Calculated properties

Crystal & Space group & Functional & Result & observed \\
\hline
BeInAlTe$_4$ & I$\bar{4}$ & HSE06 & computed smallest valence-to-conduction band separation at the same k-point 2.25 eV & - \\
SrCr$_2$O$_4$ & P2$_1$/m & r2SCAN+rVV10 & bulk modulus B 137 GPa & - \\
Sm$_3$GaO$_6$ & Cmc2$_1$ & HSE06 & formation enthalpy -3.2 eV atom⁻¹ & - \\
Rb$_4$OI$_2$ & I4/mmm & HSE06 & computed E$_{gap}$ 2.0 eV & - \\
CeIrCu & Pnma & r²SCAN & formation enthalpy -0.5 eV atom⁻¹ & - \\
CaPdZnP$_2$ & I$\bar{4}$m2 & r²SCAN & average volume per atom 17 Å³ per atom & - \\
K$_7$Ni$_2$Cl$_4$F$_7$ & I4/mmm & r²SCAN & magnetic moment per atom 0.0 μ_B/atom & - \\
MnZnGe & P$\bar{6}$2m & r²SCAN & formation enthalpy 0.0 eV atom⁻¹ & - \\
CsBaPtAu & F$\bar{4}$3m & r2SCANh & formation enthalpy -0.4 eV atom⁻¹ & - \\
BaRh$_2$AsP & P4/nmm & r²SCAN & ρ 7.24 g/cm³; atomization energy per atom 4.85 eV atom⁻¹; DOS at E$_F$ 0.67 per eV per atom & - \\
thallium antimony telluride & R$\bar{3}$m & HSE06 & computed E$_{gap}$ 0.3 eV & - \\
CsK$_2$LaCl$_6$ & Fm$\bar{3}$m & r2SCAN+rVV10 & magnetic moment per atom 0.0 μ_B/atom & - \\
lithium bifluoride & R$\bar{3}$m & GGA-PBE & formation enthalpy -2.3 eV atom⁻¹ & formation enthalpy = -938.05 kJ/mol, or -2.4306 eV/atom \\
MgAl2GeO6 & R3 & HSE06 & computed E$_{gap}$ 6.4 eV & - \\
Mn$_6$OsIr$_6$ & I4/mmm & r²SCAN & formation enthalpy -0.4 eV atom⁻¹ & - \\
SrV2O6 & I4/mmm & r2SCAN+rVV10 & formation enthalpy -2.7 eV atom⁻¹ & - \\